Task: estimate the PBEsol result for rhombohedral BeZnSe<sub>2</sub> (R-3m).
Answer: volume 16 Å³/atom

Task: estimate the PET-OMat-S (machine-learned potential) result for rhombohedral Pd<sub>6</sub>Te<sub>3</sub>Se (R3).
Answer: volume 21 Å³/atom

Q: What does r2SCAN give for monoclinic LuH<sub>2</sub>S<sub>2</sub>Cl (P2<sub>1</sub>/m)?
A: The volume is 18 Å³/atom.

Task: estimate the PBEsol result for trigonal VMn<sub>3</sub>Sn<sub>2</sub>C<sub>2</sub> (P3m1).
Answer: volume 12 Å³/atom